Simulation summary

N segregated at the Σ3 (111)[1-10] symmetric tilt grain boundary in fcc Rh (one impurity atom per 0.75 nm²) was studied in DFT (r2SCAN) (remark: not checked against measurements; the host has moments that may be an artifact), where its segregation energy to the free surface from an interstitial site in bulk rhodium, solute left where cleavage leaves it (negative if bound) equals -0.47 eV.
Within DFT (r2SCAN), H at the coincidence interface of Rh(111) with N-terminated TiN(111) (one solute atom per 1.00 nm², matched at 16:13 surface cells, rotated by 13.9°, TiN strained by -0.4% and -0.4%) (remark: not checked against measurements; an idealized interface, with no sites tried inside the TiN; the host has moments that may be an artifact) is found to have a free surface segregation energy, bulk Rh interstitial site → Rh fracture surface (negative when surface-bound) of -0.87 eV.